{"compound": "Ca₄Cu₃Zn", "space_group": "Pmm2", "system": "neutral v_{Zn}, 32-atom supercell", "method": "r²SCAN", "density of states within about 0.4 eV of the Fermi energy [states/eV per atom]": 0.593}